Simulation summary

Compound	Symmetry	System	Functional	Surface energy γ relative to the bulk crystal and gas-phase H$_2$ [J m-2]
4H-Ge	P63/mmc	(0001) surface, 13.3 Å film, hydrogen-capped	PET-OMAD-S (machine-learned potential)	0.272